DFT results

According to LAK on r2SCAN geometries, an O atom (bonded to 2 In and 1 Ga; 3.16 Å from the defect) at interstitial H (charge -1; as a hydroxyl; nearest metals Ga at 2.4 Å, In at 2.6 Å, In at 2.7 Å, Zn at 3.3 Å and In at 3.6 Å) in amorphous In-Ga-Zn-O (In:Ga:Zn = 3:1:2) (remark: such values missed their lab check; a learned potential made the glass; it may ionize in a larger cell; metals trap two of the electrons, and in HSE06 such forms are almost never as stable as charge +1) has an electric quadrupole coupling constant C_Q of the O-17 nucleus of 5.34 MHz. At the PBE0-D3(BJ) on r2SCAN+rVV10 geometries level, one HCl molecule in hydrogenated amorphous silicon carbonitride (SiCN:H) with 21% H (modelled as Si46N32C26H28) (at one cell's bottleneck, in a ring of 11 Si, 5 C and 6 N atoms, centred 1.77 Å from the nearest atom of the undisturbed glass, closest contact H to H 1.42 Å) (remark: not checked against measurements; the glass is a bond-switching model; for the intact gas, which may also react with the glass; counted from a lower form of the glass) shows an E_TS − E_min for diffusion (TS: highest point of the easiest path through the glass, min: lowest-energy site) of 1.41 eV. At the CCSD(T)//ωB97X-D3(BJ) level, the gas-phase dissociative electron attachment e⁻ + MoO2MeCl → Mo(O)MeCl + O⁻ (remark: not checked against measurements; some of this molecule's thresholds have a large triples correction) shows a thermochemical onset at 0 K of 5.14 eV. According to HSE06 on r2SCAN geometries, an O atom (bonded to 2 In and 1 Ga; to 2 In and 2 Ga without the defect; 3.72 Å from the defect) at interstitial H (charge +1; as a hydroxyl; nearest metals Ga at 2.3 Å, In at 2.6 Å, Ga at 2.6 Å, Zn at 2.7 Å and Ga at 2.9 Å) in InGaZnO4 with an amorphous structure (remark: such values missed their lab check; a learned potential made the glass) has an electric quadrupole coupling constant C_Q of the O-17 nucleus of 3.65 MHz. According to HSE06-D3//r2SCAN+rVV10, SiMe3(NEt2) adsorbed on amorphous Si2N2O with 1.7 NH2, 3.4 OH and 3.4 NH per nm² (coverage 0.85 per nm², intact) (remark: not checked against measurements; one small patch, and a learned potential made the glass; the surface is metastable, as it has a lower form) has an adsorption energy, negative when adsorption is favourable of -0.89 eV. At the HSE06 ΔSCF on r2SCAN+rVV10 geometries level, a surface O atom (bonded to 3 Hf; 2.7 Å below the surface's top heavy atom; one of 12 alike) of HfO2 (amorphous, 6.7 surface F per nm²) (remark: its lab check passed, but had no case like this; one small patch, and a learned potential made the glass; the surface is metastable, as it has a lower form) shows an O 1s binding energy (referenced to the vacuum level, calibrated to one measured line) of 535.74 eV and an O 1s core-level shift with respect to the substrate line of 0.12 eV. At the PBE0-D3(BJ)//ωB97X-D3(BJ) level, the gas-phase reaction e + AlCl3 → AlCl2 + Cl⁺ + 2e (remark: not checked against measurements) shows a thermochemical onset at 0 K of 17.78 eV. According to r2SCAN+rVV10, the reaction SnH3* → SnH* + H2(g) (elimination from an adsorbed fragment; the group's H leaves with one of its own H atoms) at the two atoms of one dimer (Ge-SnH3 and Ge-H) on Si(001)-(2×1) with all other surface sites capped by H (2.36 nm² cell) (remark: the surface rearranged as it relaxed) has a TS distance between the two H atoms that become bonded of 1.28 Å, a R(Sn-H) in the transition-state geometry, shorter of the two bonds broken of 1.85 Å, a transition-state interatomic distance of the Sn–H bond broken in the reaction, larger of two values of 1.99 Å and a lower limit of the transition-state imaginary frequency of 975 1/cm. At the r2SCAN+rVV10 level, a free-standing (-101) film of 8 cation layers cut from monoclinic (P21/c) ZrO2 (at -1.5% biaxial strain, bare) (remark: not checked against measurements) shows a surface energy σ (mean of both faces, relative to the equally strained crystal) of 1.68 J/m^2, a total energy referenced to the zero-strain bulk monoclinic phase (space group P21/c) of 467.8 meV per cation, a bulk energy change from the unstrained monoclinic (P21/c) phase to the parent crystal at the slab's strain of 16.8 meV per cation and a vacuum-level difference ΔE_vac between the two sides (absolute value) of 0.00 eV. At the PBE0-D3(BJ)//ωB97X-D3(BJ) level, the reactant complex of the gas-phase reaction HN(CH3)2 + Si(OCH3)(OSiH3)3 → CH3OH + Si(OSiH3)3(N(CH3)2) (singlet; second reactant: a molecular model of a methoxy group; surface modeled: silica) (remark: not checked against measurements) shows a ΔH_298 with respect to the isolated reactants of -27.1 kJ mol⁻¹. According to r2SCAN, (100) cleavage of AuAl2 (Fm-3m, no. 225) (fluorite-type structure, cut between atomic planes 1.50 Å apart, with Al outermost on one side and Au on the other) has a decohesion stress at 0.15 Å opening without atomic relaxation of 8.45 GPa, a decohesion stress at 0.3 Å opening without atomic relaxation of 14.6 GPa, a decohesion stress at 0.45 Å opening without atomic relaxation of 18.2 GPa, a decohesion stress at 0.6 Å opening without atomic relaxation of 20.0 GPa, a decohesion stress at 0.7 Å opening without atomic relaxation of 20.4 GPa and a decohesion stress at 0.8 Å opening without atomic relaxation of 20.1 GPa. At the r2SCAN+rVV10 on rescaled rev-vdW-DF2 geometries level, Zn substituting for one Si atom in the top layer of the Co/Si-terminated CoSi(100) surface (remark: the same calculation in rev-vdW-DF2 missed its lab check on pure metals; the slab may have a lower magnetic state) shows a ΔE_seg (this site minus the equivalent site at 4.4 Å depth) of -0.17 eV.